DFT-HSE06 run on monoclinic ZrO2 in P21/c, Ru on Zr's site, charge -3, spin 1/2, about C1 symmetry, nucleus: Zr with 7 O at 1.98 to 2.30 Å, 3.65 Å from the atom with the most spin (remark: hardly checked against measurements for such a metal; this charge is never the stable one; the isotropic part is numerically unsure by about 3 MHz; the isotropic part lacks core polarization) finished: principal ⁹¹Zr hyperfine value (smallest in size) = 1.63 MHz, principal ⁹¹Zr hyperfine value (middle in size) = 2.56 MHz, principal ⁹¹Zr hyperfine value (largest in size) = 3.30 MHz